Computed values

- Ni9Al2O12 (C2/m), (11-2) surface: r2SCAN+U surface energy 1.65 J/m2
- K3Na(SO4)2 (P-3m1): r²SCAN mean surface energy of the equilibrium shape 0.39 J/m², share of the equilibrium shape on its main form of face 37 %, flatness of the equilibrium shape 1, elongation of the equilibrium shape 1.05, sphericity of the equilibrium shape 0.94, formation energy of a 5 nm particle -1.987 eV per atom
- Sc5Ir4Sn intermetallic (P4/m): GGA-PBEsol net magnetic moment 0.00 μB/atom
- Sc3FeCo8 intermetallic (R3m): r²SCAN volume 13.1 Å³/atom